Simulation summary

Task: estimate the r2SCAN+rVV10 result for the etch step CF4(g) → CF3 (on 1 Pd) + F (on 3 Pd) (CF4 breaking its C-F bond) on bare Pd(111) (1.05 nm² cell) (remark: r2SCAN+rVV10's magnetism here may be an artefact).
Answer: QTAIM charge of the reacting Pd atom in the transition state 0.11 e, QTAIM charge of the reacting C atom in the transition state 2.11 e and QTAIM charge of the reacting F atom in the transition state -0.64 e